Calculated properties

anatase TiO2 (101) (bulk I41/amd, free-standing slab, 6 cation layers) (2×1 cell, bare, 2 Dy and 1 V_O per 39 Å² cell with Dy substituted for Ti, dopants in the outermost cation layer) was studied in one-shot HSE06 on r2SCAN+rVV10 orbitals and geometries (remark: not checked against measurements), where its solution energy (taking up bixbyite Dy2O3 and giving off rutile TiO2) equals 0.755 eV per Dy.